DFT results

MoNbS4 [P-3m1]
functional: DFT (PBE)
remark: doubtful
electronic density of states near the Fermi level (within about 0.4 eV): 0.349 states/eV per atom